2L MoSSe (SMoSe–SeMoS, AbA BcB stacking), in-plane lattice strained +4% along both axes, site letters run upward, cations lowercase and anions uppercase by optB86b-vdW (remark: not checked against measurements) => valence band maximum relative to the vacuum above -5.817 eV, conduction band minimum relative to the vacuum above -5.153 eV
GaS 4-layer slab, AbbA/BccB/CaaC/BccB stacking, stacking listed bottom to top, anions in uppercase by optB86b-vdW (remark: not checked against measurements) => valence band maximum relative to the vacuum above -5.883 eV, conduction band minimum relative to the vacuum above -4.091 eV
bilayer of GaSe-type Ga2SSe (Se-Ga-Ga-S from the bottom) on ZrS2 in AbC BaaB stacking, stacking listed bottom to top, anions in uppercase, layers strained to a common in-plane lattice constant by rev-vdW-DF2 (remark: not checked against measurements) => valence band maximum relative to the vacuum above -6.271 eV, conduction band minimum relative to the vacuum above -5.721 eV
bilayer of MoSiGeN4 (N-Si-N-Mo-N-Ge-N from the bottom) on MoSiGeN4 (N-Ge-N-Mo-N-Si-N from the bottom) in AbBcBbA CbBaBbC stacking, stacking listed bottom to top, anions in uppercase by r²SCAN+rVV10 (remark: not checked against measurements) => valence band maximum relative to the vacuum above (at Γ) -5.785 eV, share of the valence band maximum on layer 1 from the bottom 50 %, share of the valence band maximum on layer 2 from the bottom 50 %, conduction band minimum relative to the vacuum above (at K) -4.335 eV, share of the conduction band minimum on layer 1 from the bottom 50 %, share of the conduction band minimum on layer 2 from the bottom 50 %
a bilayer of α-In2Se3-type In2S3 (fourfold side down) on α-In2Se3-type In2S3 (fourfold side up) in AcBbA BcCaB stacking, under a vertical pressure of 8 GPa, sites lettered from the bottom, anions in capitals by LDA (remark: not checked against measurements; a layer's own planes slip at some shifts, so it may keep its form only by symmetry) => valence band maximum relative to the vacuum above -7.233 eV, conduction band minimum relative to the vacuum above -6.227 eV
SnSSe (S/Sn/Se, bottom to top) atop monolayer ZrS$_2$, AbC BaC stacking, stacking listed bottom to top, anions in uppercase, layers strained to a common in-plane lattice constant by LDA (remark: not checked against measurements) => valence band maximum relative to the vacuum above -5.981 eV, conduction band minimum relative to the vacuum above -5.363 eV
monolayer ZrSe2 on a polar monolayer of α-In2Se3-type Al2Se3, 1×1 on 1×1 cells, the polar layer strained to fit, the polar layer's dipole away from ZrSe2, which lies on its sixfold side by rev-vdW-DF2 with spin-orbit coupling (remark: not checked against measurements) => valence band maximum relative to the vacuum above (at Γ) -5.609 eV, share of the valence band maximum on layer 1 from the bottom 0.00 %, share of the valence band maximum on layer 2 from the bottom 100 %, conduction band minimum relative to the vacuum above (at M) -5.373 eV, share of the conduction band minimum on layer 1 from the bottom 4 %, share of the conduction band minimum on layer 2 from the bottom 96 %
an α-In2Se3-type monolayer of In2Se2Te (Se-In-Se-In-Te from the bottom), relaxed from a polar start, fourfold metal below and sixfold above by HSE06 on r²SCAN+rVV10 geometries (remark: not checked against measurements; another form is lower than the polar one) => valence band maximum relative to the vacuum above (at Γ) -5.740 eV, conduction band minimum relative to the vacuum above (at Γ) -5.322 eV
SnS-type monolayer of Ge$_2$SSe (Ge and S above, Ge and Se below), geometry optimization started from a polar phase by HSE06 on r²SCAN+rVV10 geometries (remark: not checked against measurements; another form is lower than the polar one) => valence band maximum relative to the vacuum above (at 0.76 of the way from Γ to X) -5.375 eV, conduction band minimum relative to the vacuum above (at 0.80 of the way from Γ to Y) -3.206 eV
monolayer of SnS$_2$ atop a polar In$_2$Te$_3$ monolayer isostructural with α-In$_2$Se$_3$, 30°-twisted 2×2-on-√3×√3 heterostructure, misfit strain in the polar layer, its octahedral side in contact, its dipole directed away from SnS$_2$ by rev-vdW-DF2 with spin-orbit coupling (remark: not checked against measurements; rough, as the gap is nearly or fully closed) => valence band maximum relative to the vacuum above (at Γ in the supercell's folded zone) -5.518 eV, share of the valence band maximum on layer 1 from the bottom 2 %, share of the valence band maximum on layer 2 from the bottom 98 %, conduction band minimum relative to the vacuum above (at Γ in the supercell's folded zone) -5.511 eV, share of the conduction band minimum on layer 1 from the bottom 99 %, share of the conduction band minimum on layer 2 from the bottom 1 %
parallel bilayer of Bi2Se3 in AbCaB AbCaB stacking, stacking listed bottom to top, anions in uppercase by r²SCAN+rVV10 (remark: not checked against measurements) => valence band maximum relative to the vacuum above (at 0.08 of the way from Γ to K) -5.938 eV, share of the valence band maximum on layer 1 from the bottom 50 %, share of the valence band maximum on layer 2 from the bottom 50 %, conduction band minimum relative to the vacuum above (at Γ) -5.006 eV, share of the conduction band minimum on layer 1 from the bottom 50 %, share of the conduction band minimum on layer 2 from the bottom 50 %
Ga$_2$SSe (GaSe structure) bilayer, AbbA BccB, layers ordered S-Ga-Ga-Se then Se-Ga-Ga-S going up, stacking listed bottom to top, anions in uppercase by optB86b-vdW (remark: not checked against measurements) => valence band maximum relative to the vacuum above -6.007 eV, conduction band minimum relative to the vacuum above -4.302 eV
a bilayer of H-WSTe (S-W-Te from the bottom) in AbA CbC stacking, sites lettered from the bottom, anions in capitals by rev-vdW-DF2 (remark: not checked against measurements) => valence band maximum relative to the vacuum above -3.418 eV, conduction band minimum relative to the vacuum above -3.264 eV
a bilayer of BiTeI (I-Bi-Te from the bottom) on BiTeI (Te-Bi-I from the bottom) in AbC AbC stacking, sites lettered from the bottom, anions in capitals by LDA (remark: not checked against measurements) => valence band maximum relative to the vacuum above -5.649 eV, conduction band minimum relative to the vacuum above -4.310 eV
PtSSe (Se/Pt/S, bottom to top) atop monolayer PtSe$_2$, AbC AcB stacking, stacking listed bottom to top, anions in uppercase, layers strained to a common in-plane lattice constant by rev-vdW-DF2 (remark: not checked against measurements) => valence band maximum relative to the vacuum above -6.013 eV, conduction band minimum relative to the vacuum above -5.322 eV
parallel bilayer of H-WTe2 on SnS2 in AbC AbA stacking, stacking listed bottom to top, anions in uppercase, layers strained to a common in-plane lattice constant by HSE06 on r²SCAN+rVV10 geometries (remark: not checked against measurements) => valence band maximum relative to the vacuum above (at K) -5.055 eV, share of the valence band maximum on layer 1 from the bottom 0.00 %, share of the valence band maximum on layer 2 from the bottom 100 %, conduction band minimum relative to the vacuum above (at M) -4.768 eV, share of the conduction band minimum on layer 1 from the bottom 95 %, share of the conduction band minimum on layer 2 from the bottom 5 %